[r2SCAN] defect chalcopyrite CdGa2Se4 (I-4): calculated smallest direct gap = 1.952 eV [experiment: smallest direct gap 2.5 eV (photoconductivity)]
[r2SCAN] ordered PbSi0.5Ge1.5 (Imm2), lattice fixed to that of Sn2SiGe3: density of states within about 0.2 eV of the Fermi level = 0.144 states/eV per atom
[r2SCAN] ScCu3 (Fm-3m): density of states within about 0.2 eV of the Fermi level = 0.592 states/eV per atom, mean Fermi velocity = 5.490 10⁵ m/s
[LDA (VWN)] B1 NaF, +3% (111) biaxial strain: calculated band gap = 5.86 eV [experiment: unstrained NaF (Fm-3m): band gap 11.9 eV]
[HSE06] Ga5NPAs3 (Cm): hole mass (harmonic mean over directions) = 0.146 m_e
[HSE06] InGaS2Se (Cm): lattice constant a = 13.18 Å, lattice constant b = 3.833 Å, lattice constant c = 5.600 Å, density = 4.250 g/cm³, mean distance to the nearest neighbour = 2.366 Å, β of the conventional cell = 115.2 °
[PBEsol+SOC] LuRu2B2 (I4/mmm): calculated band gap = 0.00 eV
[r2SCAN] tetragonal VIr, +0.5% (100) biaxial strain (remark: without LO-TO splitting): highest zone-center phonon = 240 cm-1